First-principles data

FeNi14Ru [No. 38] | r2SCAN meta-GGA | net moment: 0.90 μB/atom
Al2CrO5 [No. 15] | r2SCAN+U | net moment: 0.25 μB/atom
FeCo2Pt [No. 119] | r2SCAN meta-GGA | net moment: 1.78 μB/atom
RbPuSnSe3 [No. 11] | r2SCAN+rVV10 | net moment: 0.83 μB/atom